Computed values

| Crystal | Space group | Case | Theory | Remark | Result |
|---|---|---|---|---|---|
| Al3Ti | I4/mmm | antisite disorder, D022 structure, long-range order parameter 0.75, where 1 is ordered and 0 random | LDA on PBEsol geometries | - | electronic density of states at the Fermi energy, N(EF) 0.50 states/(eV atom); E − E_perfect per atom 0.107 eV per atom |
| ruthenium metal | P6_3/mmc, No. 194 | suspended (0001)-oriented film, 1.07 nm in thickness,, 5-atomic-layer slab, ordered H adsorption on the top side at a coverage of 7.9 × 10¹⁴ atoms/cm² | RPBE on rescaled r2SCAN geometries | - | DOS at EF per conductor atom 1.20 states/(eV atom) |
| Rh | Fm-3m | free-standing 1.76 nm thick (111) film, 8 atomic layers, with 8 F atoms/nm² adsorbed in an ordered layer on the top face | RPBE on rescaled r2SCAN geometries | - | DOS at EF per conductor atom 1.53 states/(eV atom) |
| Ir | Fm-3m | free-standing 1.09 nm thick (110) film, 8 atomic layers, with 9.5 H atoms/nm² adsorbed in an ordered layer on the top face | PBEsol + non-self-consistent spin-orbit coupling on rescaled r2SCAN geometries | - | DOS at EF per conductor atom 1.31 states/(eV atom) |
| copper dialuminide | I4/mcm, No. 140 | random substitution of copper by aluminum, defect-to-lattice-site ratio 2.9:100, corresponding to 9% of the copper positions | LDA on PBEsol geometries | - | electronic density of states at the Fermi energy, N(EF) 0.32 states/(eV atom) |
| molybdenum | Im-3m, No. 229 | H atoms dispersed at random in the lattice interstices, 6.0 defects per 100 lattice sites | PBEsol | - | electronic density of states at the Fermi energy, N(EF) 0.61 states/(eV atom) |
| tantalum mononitride | P-6m2, No. 187 | suspended 1.23 nm diameter [10-10]-oriented nanowire, 56 atoms per unit cell, composition Ta28N28 | r2SCAN | magnetic here, unlike the bulk, perhaps spuriously; another spin state competes | electronic density of states at the Fermi energy, N(EF) 0.174 states/(eV atom) |
| calcium monosilicide | Cmcm, No. 63 | randomly distributed Ca vacancies, defect-to-lattice-site ratio 6.2:100, corresponding to 12% of the calcium positions | r2SCAN on PBEsol geometries | - | electronic density of states at the Fermi energy, N(EF) 0.24 states/(eV atom) |
| palladium silicide | P-62m, No. 189 | suspended (11-20)-oriented film, 0.65 nm in thickness,, asymmetric slab of 10 atomic layers, Pd-terminated top surface cut 0.44 Å above the next Pd plane | PBEsol + non-self-consistent spin-orbit coupling on rescaled r2SCAN geometries | - | electronic density of states at the Fermi energy, N(EF) 0.334 states/(eV atom) |
| cobalt aluminide | Pm-3m, No. 221 | suspended (100)-oriented film, 1.27 nm in thickness,, atomic layers: 9, termination: Al on both faces | r2SCAN on rescaled PBEsol geometries | - | electronic density of states at the Fermi energy, N(EF) 0.346 states/(eV atom) |
| copper | Fm-3m, No. 225 | C atoms dispersed at random in the lattice interstices, 12.0 defects per 100 lattice sites | PBEsol | - | electronic density of states at the Fermi energy, N(EF) 0.32 states/(eV atom) |
| tantalum disilicide | P6_222, No. 180 | suspended (0001)-oriented film, 0.44 nm in thickness,, 2 monolayers | RPBE on rescaled r2SCAN geometries | - | electronic density of states at the Fermi energy, N(EF) 0.589 states/(eV atom) |
| scandium trialuminide | Pm-3m, No. 221 | suspended 0.55 nm diameter [110]-oriented nanowire, 8 atoms per unit cell, composition Al6Sc2 | PBEsol on rescaled r2SCAN geometries | - | electronic density of states at the Fermi energy, N(EF) 0.997 states/(eV atom) |
| platinum silicide | Pnma, No. 62 | suspended 0.74 nm diameter [100]-oriented nanowire, 16 atoms per unit cell, composition Pt8Si8 | PBEsol on rescaled r2SCAN geometries | partly reconstructed from the ideal cut | Fermi-level density of states D(EF) after broadening (EF lying in the energy gap) 0.153 states/(eV atom) |
| cobalt monosilicide | P2_13, No. 198 | suspended 0.81 nm diameter [110]-oriented nanowire, 30 atoms per unit cell, composition Co15Si15 | PBEsol on rescaled r2SCAN geometries | - | electronic density of states at the Fermi energy, N(EF) 0.614 states/(eV atom) |
| tungsten carbide | P-6m2, No. 187 | random substitution of carbon by sulfur, defect-to-lattice-site ratio 2.9:100, corresponding to 6% of the carbon positions | PBEsol | - | electronic density of states at the Fermi energy, N(EF) 0.11 states/(eV atom) |
| amorphous phase of Ta2Si | - | quenched from the melt | PBEsol | a learned potential made the glass | D(EF) 0.55 states/(eV atom); energy above the I4/mcm crystal 0.323 eV/atom |
| amorphous Ir65C35 | - | melt-quenched | r2SCAN on PBEsol geometries | some light atoms bonded to each other; a learned potential made the glass | D(EF) 0.54 states/(eV atom) |
| tungsten disilicide | I4/mmm, No. 139 | random substitution of silicon by germanium, defect-to-lattice-site ratio 12.2:100, corresponding to 18% of the silicon positions | r2SCAN on PBEsol geometries | - | electronic density of states at the Fermi energy, N(EF) 0.085 states/(eV atom) |
| gold | Fm-3m, No. 225 | suspended (100)-oriented film, 1.24 nm in thickness,, 6 monolayers | r2SCAN | - | electronic density of states at the Fermi energy, N(EF) 0.265 states/(eV atom) |
| cobalt disilicide | Fm-3m, No. 225 | suspended (100)-oriented film, 1.24 nm in thickness,, 9-atomic-layer slab, Si termination on both surfaces, ordered F overlayer adsorbed on the upper one at a coverage of 7.1 atoms/nm² | RPBE on rescaled r2SCAN geometries | - | DOS at EF per conductor atom 0.439 states/(eV atom) |
| molybdenum disilicide | I4/mmm, No. 139 | suspended (110)-oriented film, 0.23 nm in thickness,, 1 monolayer | r2SCAN | magnetic here, unlike the bulk, perhaps spuriously | electronic density of states at the Fermi energy, N(EF) 0.643 states/(eV atom) |
| tantalum metal | Im-3m, No. 229 | H atoms dispersed at random in the lattice interstices, 12.0 defects per 100 lattice sites | LDA on PBEsol geometries | - | electronic density of states at the Fermi energy, N(EF) 1.0 states/(eV atom) |
| aluminum | Fm-3m, No. 225 | suspended 1.98 nm diameter [110]-oriented nanowire, 55 atoms per unit cell | r2SCAN | - | electronic density of states at the Fermi energy, N(EF) 0.474 states/(eV atom) |